First-principles data

With PBEsol ΔSCF on r2SCAN+rVV10 geometries, we obtain for a Si atom (in SiH; bonded to H, and to 3 O of the surface) of reacted SiH2I2 (split into SiH (on O), H (on Al) and 2 × I (on Al)) on bare α-Al2O3(0001) (coverage 0.73 per nm²) (remark: its lab check passed, but had no case like this; other products may be lower) a Si 2p3/2 BE (vs. E<sub>vac</sub> of the adsorbate-free surface, one-point calibration to experiment) of 106.53 eV. With r2SCAN+rVV10, we obtain for the etch step *MoOCl + *Cl → MoOCl2(g) (the Mo is an adatom, and takes Cl from the terrace) on Mo(110) with 3.6×10¹⁴ Cl/cm² on its terrace (1.12 nm² cell) (remark: not checked against measurements; the open-shell product is less sure) a reaction energy to the separated products of 5.84 eV and a desorption energy of the gas-phase product from its most stable adsorbed configuration found of 5.43 eV. With HSE, we obtain for P-for-S substitution in a freestanding monolayer of GaS (remark: a charge is only barely stable; such values missed their lab check) a (+/0) charge transition level above the VBM of 0.05 eV, a (+/0) charge transition level below the CBM of 3.18 eV and an ε(+1/0) − E<sub>vac</sub> of -6.72 eV. Calculations on CH<sub>3</sub>C(a) → CH<sub>2</sub>C(a) + H(a) on the Al-terminated (110) face of Al<sub>3</sub>Ti with rev-vdW-DF2 (remark: not checked against measurements) yield a ΔE of reaction with adsorbates at infinite separation of 0.25 eV. Calculations on SiMe3(NHSiMe3) adsorbed on Ru(0001), with a full layer of H in fcc hollows (coverage 0.99 per nm², intact) with r2SCAN+rVV10 yield a minimum non-bonding separation of adsorbate H from surface Ru of 2.97 angstrom. With RPBE, we obtain for B at an interstitial site in C54 titanium disilicide (Fddd, orthorhombic) (in the lowest form on its migration path) (remark: not checked against measurements) a relaxation volume of 4.8 Å^3. With DD-RSH-CAM, we obtain for interstitial F in bixbyite In2O3 (Ia-3) a nearest-neighbour F–In distance, charge state +1 of 2.24 angstrom, a nearest-neighbour F–In distance, charge state 0 of 2.12 angstrom and a nearest-neighbour F–In distance, charge state -1 of 2.22 angstrom. With r²SCAN, we obtain for a Ga atom (bonded to 4 O; 2.48 Å from the defect) at interstitial H (charge +1; as a hydroxyl; nearest metals Ga at 2.4 Å, Ga at 2.5 Å, In at 2.5 Å, Ga at 2.8 Å and Ga at 2.9 Å) in amorphous In-Ga oxide (In:Ga = 1:5) (remark: not checked against measurements; a learned potential made the glass; without the cell's charged background, about 0.2 eV higher per unit of positive charge; with the core hole its sign may differ) a Ga 1s XPS binding energy shift (initial-state approximation) referenced to the mean of all Ga sites in the defect-free film of 0.17 eV and an initial-state contribution to the Ga 1s binding energy shift, referenced to the same atom with no defect present of 0.19 eV.